Mg4RhAu in No. 12 was studied in DFT-r2SCAN, where its ΔHf equals -0.4 eV per atom. Ti5Nb5Si6 in No. 38 was studied in DFT-r2SCAN, where its ΔHf equals -0.7 eV per atom. Within r²SCAN+rVV10, CaCd3Cl8 in No. 166 is found to have a ΔHf of -1.8 eV per atom. Within DFT-r2SCAN, Na4Li2SnO5 in I4mm is found to have a ΔHf of -1.8 eV per atom. Within r²SCAN+U, NaNi2H3S2O10 in No. 12 is found to have a ΔHf of -1.5 eV per atom. Within r²SCAN+U, FeHfF6 in No. 2 is found to have a ΔHf of -3.5 eV per atom. B-type Tm2Si2O7 was studied in DFT-r2SCAN, where its ΔHf equals -3.5 eV per atom. NaYGe2O6 in No. 15 was studied in DFT-r2SCAN, where its ΔHf equals -2.4 eV per atom. Within DFT-r2SCAN, Hf2Pt9Zn in No. 123 is found to have a ΔHf of -0.9 eV per atom. BaZn5 in No. 63 was studied in DFT-r2SCAN, where its ΔHf equals -0.3 eV per atom. DyAu2In in No. 225 was studied in DFT-r2SCAN, where its ΔHf equals -0.8 eV per atom. Within DFT-r2SCAN, Sc6CP3 in No. 14 is found to have a ΔHf of -1.2 eV per atom. ScFe2NiC in No. 123 was studied in DFT-r2SCAN, where its ΔHf equals -0.1 eV per atom. La2Al in No. 189 was studied in DFT-r2SCAN, where its ΔHf equals -0.3 eV per atom. Within r²SCAN+U, K3Ag2FeF9 in No. 12 is found to have a ΔHf of -2.4 eV per atom. Ba3Cu in No. 123 was studied in DFT-r2SCAN, where its ΔHf equals 0.1 eV per atom. Within r²SCAN+rVV10, Cs3Pb2CeSe6 in No. 12 is found to have a ΔHf of -1.3 eV per atom. Within DFT-r2SCAN, RbPbTaO4 in No. 11 is found to have a ΔHf of -2.3 eV per atom. Zr4CuGe in No. 124 was studied in DFT-r2SCAN, where its ΔHf equals -0.4 eV per atom. Ca4IrAg in No. 15 was studied in DFT-r2SCAN, where its ΔHf equals -0.3 eV per atom. Ba2Ir2Ge2B in No. 12 was studied in DFT-r2SCAN, where its ΔHf equals -0.7 eV per atom. CsSn2(AsO4)3 in No. 167 was studied in DFT-r2SCAN, where its ΔHf equals -1.6 eV per atom. Within DFT-r2SCAN, Ti2Pd8Au in C2/m is found to have a ΔHf of -0.5 eV per atom. Ta2NbIn in P4/mmm was studied in DFT-r2SCAN, where its ΔHf equals 0.0 eV per atom.